DFT results

According to r²SCAN, LuBiCd2O6 (space group R-3) has an electron DOS effective mass of 0.23 m_0, a conduction band effective density of states Nc at 300 K of 2.8e+18 cm^-3, an energy distance from the lowest conduction band to the next of 3.14 eV, an effective mass of holes of 3.3 m_0, a valence band DOS mass of 9.3 m_0 and an effective density of states in the valence band at 300 K of 7.1e+20 cm^-3. According to r²SCAN, scandium aluminate (ScAlO₃) (space group P2₁/m) has an elastic constant C44 of 119 GPa, an elastic constant C55 of 73.2 GPa, an elastic constant C66 of 68.0 GPa, an elastic constant C15 of -19.7 GPa, an elastic constant C25 of 4.6 GPa and an elastic constant C35 of 18.0 GPa. At the r²SCAN level, the Mg-Ni-Cu compound Mg₄NiCu₃ (space group P4/mmm) shows an interband imaginary permittivity ε″ at 0.5 eV of 54, an interband imaginary permittivity ε″ at 0.75 eV of 30, an interband imaginary permittivity ε″ at 1 eV of 11, an interband imaginary permittivity ε″ at 1.25 eV of 11, an interband imaginary permittivity ε″ at 1.5 eV of 15 and an interband imaginary permittivity ε″ at 2 eV of 21. At the r²SCAN+rVV10 level, the rubidium cerium hafnium sulfide Rb₃Ce₃HfS₈ (space group R3̄m) shows an absolute value of eQV_zz/h at the hafnium nucleus of 226 MHz and a highest Hf NQR frequency of 48.4 MHz. At the r²SCAN level, the francium radium zinc fluoride Fr₂RaZn₃F₁₂ (space group R3̄m) shows a DOS(EF) of 0.23 per eV per atom. At the r²SCAN level, the Y-Cu-Al compound Y₆CuAl₅ (space group Cmmm) shows a zz component of the Cu electric-field-gradient tensor in its principal axis system of 0.21 ×10²¹ V/m², a (Vxx − Vyy)/Vzz at the Cu site of 0.61, an absolute value of eQV_zz/h at the copper nucleus of 1.12 MHz and a highest Cu NQR frequency of 0.594 MHz. According to r²SCAN+U shifted to the HSE06 gap, the silver manganese fluoride Ag₃MnF₇ (space group Cm) has a long-wavelength limit of the optical refractive index n∞ of 2.45, an ion-clamped dielectric constant of 6.01, a long-wavelength Δn of 1.329, a birefringence at a wavelength of 589 nm of 1.595, a direct optical absorption onset E_onset at 1 μm⁻¹ of 1.05 eV and a calculated excess of the optical onset over the energy gap of 0.04 eV. At the HSE level, the potassium neptunium oxide K₂Np₂O₇ (space group Imma) shows a calculated E_gap of 3.48 eV. According to r²SCAN+rVV10, the potassium bismuth plutonium selenide K₂BiPuSe₄ (space group P2/m) has a zz component of the Bi electric-field-gradient tensor in its principal axis system of 5.40 ×10²¹ V/m², a (Vxx − Vyy)/Vzz at the Bi site of 0.79, an absolute value of eQV_zz/h at the bismuth nucleus of 55.1 MHz and a highest Bi NQR frequency of 8.71 MHz. According to r²SCAN, cubic zirconium tungstate (space group P2₁3) has an average Bader volume per Zr atom of 10.2 Å^3, an average Bader volume per W atom of 11.4 Å^3 and an average Bader volume per O atom of 18.1 Å^3. At the r²SCAN level, the Sc-Rh-Pt-Zn compound Sc₄RhPt₂Zn (space group R3̄m) shows a Sc–Rh nearest-neighbor distance of 2.79 Å, a Sc–Pt nearest-neighbor distance of 2.81 Å and a Sc–Zn nearest-neighbor distance of 2.85 Å. According to r²SCAN, Cu5Au2Zn (space group I4/mmm) has a nearest-neighbour Cu–Cu distance of 2.50 Å, a Cu–Zn nearest-neighbor distance of 2.50 Å and a Cu–Au nearest-neighbor distance of 2.66 Å. According to r²SCAN, Sr6Al2Sn (space group Immm) has a calculated band-gap energy (incl. SOC) of 0.00 eV. According to HSE, BaGeTeO₆ (space group P3̄1c) has a calculated minimum direct band gap of 5.17 eV, a calculated band-gap energy (incl. SOC) of 5.05 eV and a calculated lowest direct bandgap including spin-orbit interaction of 5.15 eV. At the r²SCAN level, MnPdPt2 (space group I4/mmm) shows an unscreened Drude plasma energy of 4.34 eV, a smallest principal Drude plasma energy ħω_p of 3.35 eV, a negative of the ratio of the real to the imaginary part of the permittivity at 633 nm of 0.27, a solar absorptance of an opaque sample of 32 %, a fraction of daylight transmitted by a 10-nm-thick film of 15 % and a width of the hyperbolic region of 0.00 eV. According to r²SCAN+SOC, LaBSe₃ (space group Pna2₁) has a valence-band spin splitting of 0.00 meV, a coefficient α of the SOC-induced valence-band spin splitting of 0.05 eV Å and a conduction band spin-splitting energy of 29 meV. According to r²SCAN+rVV10, CaAg2Bi2 (space group Cmcm) has a volume per atom of 24.9 Å³ per atom. According to r²SCAN, the Ba-In-Ga-Sn compound Ba₂In₄Ga₃Sn (space group P4̄m2) has an average Bader volume per Ba atom of 28.9 Å^3, an average Bader volume per In atom of 27.8 Å^3, an average Bader volume per Ga atom of 25.2 Å^3 and an average Bader volume per Sn atom of 30.9 Å^3. At the r²SCAN+rVV10 level, Sr₄BiAsO (space group I4mm) shows a 4p-projected electron count per As site in the occupied bands of 5.0, an occupied As 4p band centre relative to the VBM of -1.13 eV, a 2p-projected electron count per O site in the occupied bands of 5.4 and an occupied O 2p band centre relative to the VBM of -3.16 eV. According to r²SCAN, the Ni-Ga compound Ni₁₃Ga₅ (space group C2/m) has a ΔHf of -0.27 eV atom⁻¹. According to r²SCAN+U shifted to the HSE06 gap, Ag₂MnTeO₆ (space group R3) has an ordinary-ray index of refraction at a wavelength of 589 nm of 2.55 and a real part of the refractive index for E ∥ c at 589 nm of 2.51. At the r²SCAN level, the La-Mg-Ag-Al compound LaMgAg₂Al₂ (space group P3̄m1) shows an interband imaginary permittivity ε″ at 0.5 eV of 55, an interband imaginary permittivity ε″ at 0.75 eV of 43, an interband imaginary permittivity ε″ at 1 eV of 31, an interband imaginary permittivity ε″ at 1.25 eV of 20, an interband imaginary permittivity ε″ at 1.5 eV of 17 and an interband imaginary permittivity ε″ at 2 eV of 14. According to r²SCAN, the La-Ir-Ga compound LaIr₄Ga₆ (space group P6̄m2) has an Ir–Ga nearest-neighbor distance of 2.54 Å and a La–Ga nearest-neighbor distance of 3.19 Å. According to r²SCAN+rVV10 shifted to the HSE06 gap, C₁₇H₁₂F₁₂N₁₂ (space group I4̄) has a long-wavelength limit of the optical refractive index n∞ of 1.61, an ion-clamped dielectric constant of 2.58, an index of refraction at 589 nm of 1.62, a long-wavelength Δn of 0.081, a birefringence at a wavelength of 589 nm of 0.087 and an Abbe value of 45. At the r²SCAN+U level, SrMn2V2O8 (space group I41cd) shows a V–O nearest-neighbor distance of 1.69 Å, a Mn–O nearest-neighbor distance of 2.09 Å and a Sr–O nearest-neighbor distance of 2.61 Å. At the r²SCAN level, the cesium gold fluoride Cs₂AuF₆ (space group C2/m) shows a net magnetic moment μ of 0.00 Bohr magnetons per atom. At the r²SCAN level, the Sc-Mg compound ScMg₃ (space group P6₃/mmc) shows a ΔHf of -0.03 eV atom⁻¹. At the r²SCAN level, SrNiRhAs2 (space group P4/nmm) shows a Ni–As nearest-neighbor distance of 2.40 Å, a Rh–As nearest-neighbor distance of 2.53 Å and a Sr–As nearest-neighbor distance of 3.18 Å. According to r²SCAN, Cu3SnSe3S (space group Cm) has a plasma energy of 2.91 eV, a root mean square (RMS) electron velocity on the Fermi surface of 3.84 ×10⁵ m/s, a product of electrical resistivity ρ and carrier mean free path λ of 23.4 ×10⁻¹⁶ Ω m², a lowest plasma frequency ωp of 2.89 eV, a plasma frequency along the direction where it is highest of 2.95 eV and a ρ × λ (best axis) of 23.1 ×10⁻¹⁶ Ω m². At the r²SCAN level, the Hf-Rh-In compound HfRhIn₅ (space group P4/mmm) shows a 5p-projected electron count per In site in the occupied bands of 2.0 and an occupied In 5p band center relative to the Fermi level of -3.90 eV. At the r²SCAN shifted to the HSE06 gap level, FrNb(AsO4)2 (space group C2/m) shows a refractive index nb at 589 nm of 1.79, a RI at 589 nm (vibration direction 23° from a) of 1.81 and a n at 589 nm along the indicatrix axis 28° from the crystallographic c axis of 1.82. At the r²SCAN level, the Ni-Au-Al compound Ni₅AuAl₆ (space group Cmmm) shows an elastic constant C11 of 298 GPa, an elastic constant C12 of 64.1 GPa, an elastic constant C13 of 152 GPa, an elastic constant C22 of 292 GPa, an elastic constant C23 of 149 GPa and an elastic constant C33 of 209 GPa.